Task: estimate the the RPA on a reaction (on r²SCAN's orbitals) result for pyrite-type PtP₂ (reaction: uptake_O2).
Answer: energy released by reactive uptake of O₂ in the random-phase approximation 4.97 eV per molecule

Task: estimate the the RPA on a reaction (on r²SCAN's orbitals) result for BaPd2S4 (space group P21/m).
Answer: energy released by reactive uptake of O₂ in the random-phase approximation 4.78 eV per molecule

Q: What does the RPA on a reaction (on r²SCAN's orbitals) give for monoclinic HgAs₂S₄ (space group No. 14)?
A: The energy released by reactive uptake of O₂ in the random-phase approximation is 4.00 eV per molecule.

Task: estimate the the RPA on a reaction (on r²SCAN's orbitals) result for monoclinic CuMg₂InSe₄ (space group No. 8).
Answer: energy released by reactive uptake of O₂ in the random-phase approximation 7.04 eV per molecule

Q: What does the RPA on a reaction (on r²SCAN's orbitals, with some energies from r²SCAN+rVV10) give for monoclinic In₂Se₃ (space group No. 8) (remark: with the correction of another form of a product)?
A: The energy released by reactive uptake of O₂ in the random-phase approximation is 4.10 eV per molecule.

Q: What does the RPA on a reaction (on r²SCAN's orbitals) give for tetragonal TlGaSe₂ (space group No. 140) (reaction: uptake_O2)?
A: The energy released by reactive uptake of O₂ in the random-phase approximation is 4.40 eV per molecule.